Computed values

RPBE on rescaled rev-vdW-DF2 geometries predicts that Si_Ni in NiSi(111) (Ni/Si termination, site depth 1.7 Å) (lattice parameters b < a < c) (remark: the same calculation in rev-vdW-DF2 missed its lab check on pure metals; metastable, as the impurity lies lower away from the site) has a substitution energy (Si taken from solid Si, Ni returned to ferromagnetic solid Ni) of 1.92 eV and a segregation energy (from the like site 4.0 Å deep, negative if this site is favored) of -0.35 eV.
ωB97M(2)//PBE0-D3(BJ) gives the gas-phase reaction AgEt → AgH + C2H4 (remark: not checked against measurements) a reaction enthalpy at 298 K of 89.1 kJ/mol.
r2SCAN+rVV10//rev-vdW-DF2 gives the reaction Ir(acac)(CO)2* → Ir(acac)(CO)* + CO* on Al/Ir-terminated IrAl(110) (acac: acetylacetonate) (remark: this method puts whole depositions too far uphill) a reaction energy (each species adsorbed separately) of -0.71 eV.
DD-RSH-CAM gives substitutional arsenic on the gallium site (As(Ga)) in monoclinic gallium sesquioxide (4i Wyckoff site, 6 O neighbours, mean distance 2.00 Å) (remark: the host's gap may be too wide) a transition level above valence band (+2/0) of 4.08 eV and a transition level below conduction band (+2/0) of 1.67 eV.
transition-state theory on optB88-vdW//r2SCAN+rVV10 gives tetrakis(dimethylamido)hafnium adsorbed on a full inhibitor layer of butanoic acid (bound by nPrCOOH → C4H7O* + O* + ½ H2; 4.0 per nm²), less one molecule per cell, on bare W(110) (1.48 nm² cell, gas at 10 Pa) (remark: not checked against measurements; with estimated vibrations) a log10 of the equilibrium fractional coverage by the intact molecule, ignoring reactions (250 °C) of -1.5.
DFT (PBEsol) gives rutile-type TiO₂ with 2 Hf substituted for Ti per 8 formula units (single SQS, zero stress, space group P1) (remark: not checked against measurements) a theoretical band gap of 2.19 eV.
r2SCAN+rVV10 gives the reaction O-[C4H12NSi]* + Ti(NMe2)4 → O-Ti(NMe2)3* + [C4H12NSi]NMe2 (Ti(NMe2)4 = tetrakis(dimethylamido)titanium) at a full inhibitor layer of bis(dimethylamino)dimethylsilane (bound by SiMe2(NMe2)2 + H* → SiC4H12N* + C2H7N; 2.1 per nm²) on amorphous SiO2 with 4.1 OH per nm² (1.45 nm² cell) (remark: an unconfirmed saddle; one patch of a glass that a learned potential made; the slab has a lower form) a reacting Si-N distance at the transition state of 2.42 Å, a reacting Ti-O distance at the transition state of 3.61 Å, a reacting Si-O distance at the transition state of 1.76 Å and a reacting Ti-N distance at the transition state of 2.04 Å.
r2SCAN-D4/SMD//B3LYP-D4 predicts that the cleavage of the Si–Si bond in the Si cluster model Si(SiH₃)₂(OH)-SiH₃ by aqueous F⁻ (3 extra explicit H2O, [etchant] = 1 M, associative pathway) (remark: this method missed its lab check) has a Gibbs energy of the reactant complex relative to the separated reactants (25 °C) of 13.1 kJ/mol, a Gibbs energy of the first transition state relative to the separated reactants (Si-F forms, 25 °C) of 45.2 kJ/mol, a Gibbs energy of the intermediate relative to the separated reactants (adduct, 25 °C) of 42.8 kJ/mol, a Gibbs energy of the second transition state relative to the separated reactants (Si-Si breaks and H transfer, 25 °C) of 71.6 kJ/mol and a Gibbs energy of the product complex relative to the separated reactants (25 °C) of -49.2 kJ/mol.
DFT (PBEsol) predicts that wurtzite AlN alloyed with Zn and Ti at 8.33% and 8.33% of the cation sites, respectively ((0001) film, +2% epitaxial strain, one Al₄₀Zn₄Ti₄N₄₈ SQS supercell, single-domain state) (remark: not checked against measurements) has an elastic constant C11 of 319 GPa, an elastic constant C12 of 117 GPa, an elastic constant C13 of 112 GPa, an elastic constant C33 of 247 GPa and an elastic constant C44 of 107 GPa.
PBEsol at r2SCAN's lattice predicts that the nitrogen interstitial (Nᵢ) in baddeleyite-type hafnium(IV) oxide (net charge -1, oxygen site of coordination number 3, defect symmetry C1) (remark: the structure may be metastable in r2SCAN) has a bond length N-O (at the defect) of 1.494 Å.
B2GP-PLYP-D3(BJ)//ωB97X-D3(BJ) gives the gas-phase dissociative ionization e⁻ + Mg(iPr)Cl → MgCl + iPr⁺ + 2 e⁻ (remark: not checked against measurements) a thermochemical threshold energy at 0 K of 9.45 eV.
r2SCAN meta-GGA predicts that the 12 O atoms (those within 4 Å of the defect) at an O vacancy holding one H (charge -1; as H on metal; the missing O was bonded to 2 Ga and 1 Zn; nearest metals Ga at 1.6 Å, Ga at 1.7 Å, Zn at 2.1 Å, Zn at 2.6 Å and Zn at 3.5 Å) in amorphous oxide of Ga and Zn in the atomic ratio 1:2 (remark: not checked against measurements; a learned potential made the glass; metals trap two of the electrons, and in HSE06 such forms are almost never as stable as charge +1; without the cell's charged background, about 0.2 eV higher per unit of positive charge) has a mean initial-state O 1s binding-energy shift (relative to the same atoms without the defect) of -0.12 eV.